With r2SCAN, we obtain for MgCdS2 (space group I-42d) an atomic volume of 24.0 A^3/atom.